{"compound": "Si-terminated Mo3Si(110) with subsurface interstitial O", "system": "energetically most favourable site 2.15–4.3 Å into the slab, at 1.5 O atoms per square nanometre", "method": "rev-vdW-DF2", "remark": "this method missed its lab check on pure metals", "O absorption energy relative to H2O(g) − H2(g) (negative if exothermic) [eV]": 2.31, "E_rel with respect to O_ads [eV]": 3.00}